crystal & system & functional & remark & result \\
\hline
dried amorphous SiO2, with strained, exposed Si and 1.4 free OH per nm² & C atom (in C4H8O; bonded to H, O and C, and to O of the surface) of reacted butanal (inserted into a surface Si-O bond), coverage 0.69 per nm² & r²SCAN ΔSCF on r²SCAN+rVV10 geometries & not checked against measurements; one small patch, and a learned potential made the glass; the surface is metastable, as it has a lower form; other products may be lower & core-level C 1s binding-energy shift (relative to C bonded to H, O and C in gaseous butanal) 0.26 eV; initial-state part of the C 1s shift (relative to C bonded to H, O and C in gaseous butanal) 1.54 eV; final-state (screening) part of the C 1s shift (relative to C bonded to H, O and C in gaseous butanal) -1.28 eV \\
a-HfO2 functionalized with OH at 6.7 groups/nm² & C atom (bonded to 3 H and C; one of 3 alike) of intact adsorbed tBuCOOH, surface concentration Γ = 0.84 nm⁻² & HSE06 ΔSCF on r²SCAN+rVV10 geometries & not checked against measurements; one small patch, and a learned potential made the glass; at best metastable, as a reacted form is lower & core-level C 1s binding-energy shift (relative to C bonded to 3 H and C in gaseous tBuCOOH) -1.02 eV \\
bare Ru(0001) & C atom (bonded to O and Ru, and to 3 Ru of the surface; one of 3 alike) of intact adsorbed tricarbonyl(1,3-cyclohexadiene)ruthenium, coverage 0.99 per nm² & r²SCAN ΔSCF on r²SCAN+rVV10 geometries & not checked against measurements; at best metastable, as a reacted form is lower & core-level C 1s binding-energy shift (relative to C bonded to O and Ru in gaseous Ru(chd)(CO)3, after adding the adsorbate-free surface's work function) -2.60 eV; initial-state part of the C 1s shift (relative to C bonded to O and Ru in gaseous Ru(chd)(CO)3, after adding the adsorbate-free surface's work function) 0.55 eV; final-state (screening) part of the C 1s shift (relative to C bonded to O and Ru in gaseous Ru(chd)(CO)3, after adding the adsorbate-free surface's work function) -3.15 eV \\